First-principles data

Formula	Symmetry	System	Method	Computed band gap [eV]
Mo4SSe7	Pm	-2% uniaxial strain along [100]	PBE0@PBE	2.0